DFT results

compound & system & method & remark & core-level Ru 3d5/2 binding-energy shift (relative to the substrate's own line) [eV] \\
\hline
clean RuAl(110) surface & surface Ru atom (bonded to 6 Al and 4 Ru, and to W and Cl of the adsorbate; 0.2 Å above the adsorbate-free surface's top heavy atom; one of 2 alike) beside reacted WCl6 (split into Cl4W (on Al and Ru) and 2 × Cl (on Al and Ru)), 1.00 nm⁻² coverage & RPBE ΔSCF on r2SCAN+rVV10 geometries & its lab check passed, but had no case like this; other products may be lower & 0.78 \\